Compound  Functional  Valence band offset ΔEv (positive if lower in the substrate) [eV]  Conduction band offset ΔEc (positive if lower in the substrate) [eV]
cubic Si(111) grown on hexagonal Al5C3N(0001)  r²SCAN+rVV10 with HSE06 band edges  0.808  -0.377
cubic GaAs(111)B grown on rhombohedral Th3N4(0001)  r²SCAN+rVV10 with HSE06 band edges  0.786  -0.143